Calculated properties

Calculations on a P substitutional on Al (PAl) in Al₂MgO₄ spinel with r2SCAN with HSE06 band edges (remark: such peaks were too low in GaN) yield an emission peak if radiative (hole capture at charge 0) of 2.42 eV.
With r2SCAN+rVV10 with HSE06 band edges, we obtain for an Ag substitutional on Ge (AgGe) in ordered GeSe₀.₇₅S₀.₂₅ in P1̄, no. 2 (at the 2i position of the ordered alloy, a site surrounded by 1 S and 2 Se atoms at 2.53 Å on average) (remark: a lower state may be missing; such peaks were too low in GaN; this method missed its lab check on levels) an emission peak if radiative (hole capture at charge -3) of 0.77 eV.
With r2SCAN with HSE06 band edges, we obtain for a Co substitutional on Ge (CoGe) in quartz-type GeO₂ (remark: such peaks were too low in GaN; this method missed its lab check on levels) an emission peak if radiative (hole capture at charge -1) of 2.61 eV.
Calculations on a Zr substitutional on In (ZrIn) in ordered In₀.₂₅Al₀.₇₅P in P4̄3m, no. 215 (ordered phase of the alloy) with r2SCAN with HSE06 band edges + a polaron self-interaction correction (remark: such peaks were too low in GaN; this method missed its lab check on levels) yield an emission peak if radiative (hole capture at charge 0) of 1.52 eV.